Simulation summary

elementary step CH₃CHCH* + * → CH₃CHC* + H* on Al₃Ti(110) with Al termination by harmonic transition-state theory on rev-vdW-DF2 (remark: this method missed its lab check on barriers) => decadic logarithm of the forward rate coefficient in s⁻¹ at 200 °C 10.2, decadic logarithm of the forward rate coefficient in s⁻¹ at 300 °C 10.7, decadic logarithm of the forward rate coefficient in s⁻¹ at 400 °C 11.1, log10 k_b (s⁻¹ per site, unit coverages) at 300 °C 10.7
the reaction HCOOH* + Br* → HCOO* + HBr* on Mo(110) precovered with 5.3 Br per nm², 1.12 nm² cell by optB88-vdW//rev-vdW-DF2 (remark: the same calculation in rev-vdW-DF2 missed its lab check on clean surfaces' barriers; the layer rearranges into a higher form than its reference, and a lower one may exist) => reaction barrier referenced to the separately adsorbed reactants 1.27 eV, activation barrier for the back reaction starting from separately adsorbed products 0.41 eV, change in transition-state energy from the clean surface, with both energies relative to the gas 1.09 eV
H/Al(111) with 14.5 H atoms nm⁻² adsorbed on the originally clean surface, reaction H(g) → H(surface), 0.83 nm² cell by r²SCAN+rVV10 (remark: this method missed its lab check; a rebuilt layer, which a real surface needn't reach) => average ΔE of reaction over the coverage range from zero to the present coverage -2.26 eV
a-HfO₂ on a-In₃GaZn₂O₈, model's only O atom bonded to two Ga, one Hf and one In in the amorphous In3GaZn2O8 in a stack by PBEsol on HSE06 geometries (remark: atoms' shifts narrowly missed their lab check; one small model of the interface) => initial-state O 1s BE shift vs. the mean BE inside a-In₃GaZn₂O₈ 0.18 eV
a-SiO₂ with 4.1 surface OH sites per nm², band of the bend of OH bonded to Si (the lower in wavenumber of 2 such; one mode per cell) at the reacting site after the step O-SiHCl2* + H2O → O-SiHCl(OH)* + HCl (earlier: SiHCl3 binds at O-H and loses Cl as HCl), 1.5 nm² cell by DFT (PBEsol) (remark: such values missed their lab check in r2SCAN+rVV10; one small patch, and a learned potential made the glass; the product may have lower forms) => wave number (harmonic) 1130 1/cm
In-Zn-O in the amorphous phase (In:Zn at. ratio 1:3), Zn atom (neighbours O at 1.83, 1.84 and 2.00 Å; nearest metal Zn at 2.94 Å; 2.37 Å from the defect) at an O vacancy (charge +2; the missing O was bonded to 4 Zn; nearest metals Zn at 2.4 Å, Zn at 2.5 Å, Zn at 2.6 Å, Zn at 2.6 Å and Zn at 3.3 Å) by HSE06 on r²SCAN geometries (remark: such values missed their lab check; a learned potential made the glass; includes a lasting rearrangement of the glass) => ⁶⁷Zn quadrupole coupling constant (C_Q) 53.8 MHz, electric-field-gradient (EFG) asymmetry η 0.74
gaseous NbS2, name: niobium disulfide by ωB97M-V//ωB97X-D3(BJ) => energy change of the cation on relaxation from the neutral geometry -0.05 eV, ΔE_relax (anion, neutral geometry → anion geometry) -0.24 eV
amorphous indium gallium zinc oxide with an atomic ratio of In:Ga:Zn = 5:1:6, O atom (neighbours Zn at 1.98 Å (which has 4 O), Zn at 2.00 Å (4 O), In at 2.04 Å (4 O); 3.4 Å from the defect) at interstitial H (charge -1; as H on metal; nearest metals Zn at 1.6 Å, In at 2.0 Å, Zn at 3.0 Å, Ga at 3.1 Å and Zn at 3.2 Å) by HSE06 ΔSCF on r²SCAN geometries (remark: not checked against measurements; a learned potential made the glass; usually not the lowest form at this charge; without the cell's charged background, about 0.2 eV higher per unit of positive charge) => E_B(O 1s) − ⟨E_B(O 1s, defect-free film)⟩ -0.22 eV